RbKHf6Ti9C12O6 (P312) by PBEsol → mass density 7.38 g cm⁻³, formation energy ΔEcp relative to the most competing phases 38 meV/atom, total DOS at the Fermi energy 0.10 per eV per atom
cubic ordered In0.25Ga0.75Sb (P-43m) by r2SCAN+rVV10 → mass density 5.61 g cm⁻³, formation energy ΔEcp relative to the most competing phases 15 meV/atom, cohesive energy 3.04 eV per atom
orthorhombic La2Pd3Ga5 (Ibam) by r²SCAN → mass density 8.04 g cm⁻³, formation energy ΔEcp relative to the most competing phases -12 meV/atom, cohesive energy 4.29 eV per atom, total DOS at the Fermi energy 0.55 per eV per atom
tetragonal TlCu2VO5 (P4mm) by r2SCAN+U+rVV10 → mass density 5.92 g cm⁻³, formation energy ΔEcp relative to the most competing phases 127 meV/atom
rhombohedral KZn7Pd7AuF48 (R3) by r2SCAN0 → mass density 4.92 g cm⁻³, formation energy ΔEcp relative to the most competing phases 40 meV/atom
hexagonal Ca5V3O13 (P-6) by r²SCAN → mass density 3.16 g cm⁻³, formation energy ΔEcp relative to the most competing phases -4 meV/atom, cohesive energy 5.95 eV per atom
TaCr2C2As (P63/mmc) by r²SCAN → mass density 9.10 g cm⁻³, formation energy ΔEcp relative to the most competing phases 30 meV/atom, cohesive energy 5.84 eV per atom, total DOS at the Fermi energy 0.40 per eV per atom
Li2MoO4 (Fd-3m) by r2SCAN+U → mass density 3.87 g cm⁻³, formation energy ΔEcp relative to the most competing phases 16 meV/atom; vs expt.: Li2MoO4 (R-3): density = 3.03 g/cm³ (single crystal)
orthorhombic SrCa2Ru2O7 (Cmc2_1) by r2SCAN+rVV10 → mass density 5.41 g cm⁻³, formation energy ΔEcp relative to the most competing phases 15 meV/atom, cohesive energy 5.61 eV per atom, total DOS at the Fermi energy 0.25 per eV per atom
tetragonal BeSi3As2 (P-4m2) by r²SCAN → mass density 3.47 g cm⁻³, formation energy ΔEcp relative to the most competing phases 11 meV/atom, cohesive energy 4.11 eV per atom
NbO2 (P21/c) by r²SCAN → mass density 6.37 g cm⁻³, cohesive energy 6.78 eV per atom, total DOS at the Fermi energy 0.073 per eV per atom; vs expt.: NbO2 (I41/a): density = 5980 kg/m³; NbO2 (tetragonal, I41/a): cohesive energy = 6.9272 eV per atom (0 K)
tetragonal Ba3Ge4Te (I4/mcm) by r2SCAN+rVV10 → mass density 5.20 g cm⁻³, cohesive energy 4.16 eV per atom
SrPbIn2Ge8N14 (P-4) by r²SCAN → mass density 6.53 g cm⁻³, formation energy ΔEcp relative to the most competing phases 64 meV/atom, cohesive energy 4.29 eV per atom
cubic Sr3Mg3Sb4 (I-43d) by r²SCAN → mass density 4.48 g cm⁻³, formation energy ΔEcp relative to the most competing phases 272 meV/atom, cohesive energy 2.83 eV per atom
triclinic LiGdHg7Cd7Te8Se8 (P1) by r2SCAN+rVV10 → mass density 6.60 g cm⁻³, formation energy ΔEcp relative to the most competing phases 82 meV/atom, cohesive energy 2.47 eV per atom
cubic Mg6NiO8 (Fm-3m) by r2SCAN+U → mass density 3.82 g cm⁻³, formation energy ΔEcp relative to the most competing phases -15 meV/atom
orthorhombic Bi2Mg16O19 (Aem2) by r2SCAN+U → mass density 4.81 g cm⁻³
Cs7AsTe2 (P2/m) by r2SCAN+rVV10 → mass density 4.10 g cm⁻³, cohesive energy 2.27 eV per atom
Ba3In2O6 (I4/mmm) by r²SCAN → mass density 6.41 g cm⁻³, formation energy ΔEcp relative to the most competing phases -16 meV/atom, cohesive energy 4.95 eV per atom
monoclinic CaAu2HfO4 (P2/m) by r²SCAN → mass density 9.18 g cm⁻³, formation energy ΔEcp relative to the most competing phases 111 meV/atom, cohesive energy 5.58 eV per atom
hexagonal rhenium diboride by r²SCAN → mass density 12.67 g cm⁻³, formation energy ΔEcp relative to the most competing phases -92 meV/atom, cohesive energy 7.10 eV per atom, total DOS at the Fermi energy 0.20 per eV per atom; vs expt.: density = 12.68 g/cm³ (hexagonal, theoretical density from lattice)
monoclinic VW3C2 (Pc) by r²SCAN → mass density 14.40 g cm⁻³, formation energy ΔEcp relative to the most competing phases 77 meV/atom, cohesive energy 7.49 eV per atom, total DOS at the Fermi energy 0.48 per eV per atom
KHf2V3O12 (R-3c) by r²SCAN → mass density 4.08 g cm⁻³, formation energy ΔEcp relative to the most competing phases -28 meV/atom, cohesive energy 6.42 eV per atom
tetragonal Ba3O2(O2) (I4mm) by r²SCAN → mass density 5.64 g cm⁻³, cohesive energy 4.94 eV per atom
monoclinic Sc2Ta3N7 (C2/m) by r²SCAN → mass density 6.83 g cm⁻³, formation energy ΔEcp relative to the most competing phases 191 meV/atom, cohesive energy 6.81 eV per atom
monoclinic LiGdHg30Se8S24 (Cm) by r2SCAN+rVV10 → mass density 7.49 g cm⁻³, formation energy ΔEcp relative to the most competing phases 60 meV/atom, cohesive energy 2.23 eV per atom
triclinic La6PtI10 (P-1) by r2SCAN+rVV10 → mass density 5.35 g cm⁻³, formation energy ΔEcp relative to the most competing phases 4 meV/atom, cohesive energy 4.28 eV per atom
Sc2TiC2Bi2 (R-3m) by r2SCAN+D4 → mass density 7.33 g cm⁻³, formation energy ΔEcp relative to the most competing phases 125 meV/atom, total DOS at the Fermi energy 0.24 per eV per atom
hexagonal ReBeCN (P6_3mc) by r²SCAN → mass density 10.27 g cm⁻³, formation energy ΔEcp relative to the most competing phases 350 meV/atom, cohesive energy 6.13 eV per atom
trigonal BiMg2ZnTe5 (P3m1) by rev-vdW-DF2 → mass density 5.29 g cm⁻³, formation energy ΔEcp relative to the most competing phases 122 meV/atom, total DOS at the Fermi energy 0.30 per eV per atom
trigonal Pr3RhTe4 (P3_2) by r2SCAN+rVV10 → mass density 7.52 g cm⁻³, formation energy ΔEcp relative to the most competing phases -41 meV/atom
orthorhombic Zr2Sn (Pnma) by r²SCAN → mass density 7.46 g cm⁻³, formation energy ΔEcp relative to the most competing phases 35 meV/atom, cohesive energy 5.41 eV per atom, total DOS at the Fermi energy 0.78 per eV per atom